DFT results

Compound & Symmetry & Functional & Formation enthalpy [eV/atom] \\
\hline
rhombohedral Zn3InAlSe6 & R3, No. 146 & PET-OMat-S (machine-learned potential) & -0.70 \\